{"formula": "Nb3S2", "sg": "I4/mmm, No. 139", "xc": "BEEF-vdW", "V/N [Å³/atom]": 18.3}